DFT results

Calculations on Cu4MnS4 (I-42m, #121) with r²SCAN yield a local magnetic moment on Mn of 3.44 μ_B and a local magnetic moment on S of -0.06 μ_B. Calculations on Y3MnS6 (Cmc21, #36) with r²SCAN yield a ΔH_f of -1.95 eV atom⁻¹. With r²SCAN, we obtain for Y6As3P2S (C2/m, #12) an electric field gradient V_zz at P of -0.41 ×10²¹ V/m², a (V_xx − V_yy)/V_zz at the P site of 0.69, an electric field gradient V_zz at S of 0.79 ×10²¹ V/m², a (V_xx − V_yy)/V_zz at the S site of 0.82, a magnitude of the S quadrupole coupling constant of 1.33 MHz and a S NQR frequency ν_NQR (highest line) of 0.734 MHz. Calculations on CoPd2Pt9 (P4/mmm, #123) with r²SCAN yield a shortest Co–Pt bond length of 2.72 Å, a distance between nearest platinum atoms of 2.72 Å and a shortest Pd–Pt bond length of 2.76 Å. Calculations on YMgPd (P-62m, #189) with r²SCAN yield an unscreened Drude plasma frequency ħω_p of 3.39 eV, a lowest bare plasma energy over all polarisations of 2.82 eV, a lowest plasmon energy of 11.77 eV, a plasmonic FOM (−Re ε/Im ε) at 633 nm of 0.57, an absorptance averaged over the solar spectrum in the opaque limit of 35 % and a daylight transmittance of a 10 nm film of 35 %. With r2SCAN + SOC, we obtain for KYC8O8 (P4/mcc, #124) a r²SCAN energy gap with spin-orbit interaction of 2.59 eV. With r²SCAN, we obtain for CaLaPdPt (F-43m) a Drude plasma energy ħΩ_p of 5.04 eV, an rms electron group velocity at E_F of 6.45 ×10⁵ m/s and a ρλ of 12.7 ×10⁻¹⁶ Ω m². Calculations on Ba2Pd2Zn3 (C2/m, #12) with r²SCAN yield an interband contribution to ε_2 at 3 eV of 8.3 and an interband contribution to ε_2 at 5 eV of 4.1. Calculations on Ba3Ni6V2O8(AsO4)4 (P1, #1) with r2SCAN+U yield a ΔH_f of -2.00 eV atom⁻¹. With HSE06, we obtain for Rb2TcI4Br2 (C2/m, #12) a computed electronic band gap of 1.96 eV. With r²SCAN, we obtain for Cr5As (C2/m) a mean Bader basin volume V_Bader of Cr of 13.1 Å3 and a mean Bader basin volume V_Bader of As of 19.3 Å3. With r2SCAN+U, we obtain for MgAm6WO12 (R-3, #148) a computed band-gap energy (incl. SOC) of 0.00 eV. With r²SCAN, we obtain for Cs3Ag2O4 (Cmcm, #63) a mean Bader basin volume V_Bader of Cs of 35.1 Å3, a mean Bader basin volume V_Bader of Ag of 19.3 Å3 and a mean Bader basin volume V_Bader of O of 15.3 Å3. Calculations on Zr2CuAl3 (R-3m, #166) with r²SCAN yield a local magnetic moment on Zr of 0.46 μ_B and a local magnetic moment on Cu of 0.03 μ_B. Calculations on BI3 (P63/m) with r2SCAN+rVV10 yield a shortest B–I bond length of 2.12 Å. Calculations on ScW2Mn9 (C2, #5) with r²SCAN yield a Bader partial charge averaged over Sc sites of 1.56 e, a Bader partial charge averaged over W sites of -0.08 e and a Bader partial charge averaged over Mn sites of -0.16 e. With r²SCAN, we obtain for Sr2OsN4 (P21/m) a m_e* (DOS) of 1.3 m_0, an effective density of states in the conduction band at 300 K of 3.9e+19 cm^-3, a CB1–CB2 separation of 0.71 eV, a hole effective mass m_h* of 3.4 m_0, a valence-band density-of-states effective mass of 5.6 m_0 and an effective density of states in the valence band at 300 K of 3.3e+20 cm^-3. Calculations on Sc6P2TeSe3 (C2/m) with r²SCAN yield an interband contribution to ε_2 at 3 eV of 6.0 and an interband contribution to ε_2 at 5 eV of 9.4. With r²SCAN, we obtain for YHf2P3 (Immm, #71) a mean Bader basin volume V_Bader of Y of 14.0 Å3, a mean Bader basin volume V_Bader of Hf of 13.7 Å3 and a mean Bader basin volume V_Bader of P of 24.7 Å3. Calculations on C13H19ClO3 (P-1) with r2SCAN+rVV10 yield an electron occupation of the 3p subshell per chlorine atom of 5.2 and a centre of gravity of the occupied Cl 3p states with respect to the top of the valence band of -2.35 eV. With r²SCAN, we obtain for NbRuAs (Pnma, #62) a volume of 15.3 Å3/atom. With r2SCAN+rVV10, we obtain for C24H30B2N2O2 (P-1) a magnitude of the O quadrupole coupling constant of 9.25 MHz, an O NQR frequency ν_NQR (highest line) of 2.66 MHz, an electric field gradient V_zz at N of -4.10 ×10²¹ V/m², a (V_xx − V_yy)/V_zz at the N site of 0.42, a magnitude of the N quadrupole coupling constant of 2.03 MHz and a N NQR frequency ν_NQR (highest line) of 1.73 MHz. With r2SCAN+rVV10 shifted to the HSE06 gap, we obtain for C12H11Cl3N3Ru (P-1, #2) a n(0) of 1.90, an optical dielectric constant of 3.61, a real part of the complex refractive index at 589 nm of 1.98, a birefringence in the long-wavelength limit of 0.295, a refractive-index anisotropy at 589 nm of 0.265 and a direct optical absorption onset E_onset at 1 μm⁻¹ of 2.05 eV. Calculations on Ca5Pt4Au (P4/mmm, #123) with r²SCAN yield a Bader partial charge averaged over Ca sites of 1.37 e, a Bader partial charge averaged over Pt sites of -1.43 e and a Bader partial charge averaged over Au sites of -1.15 e.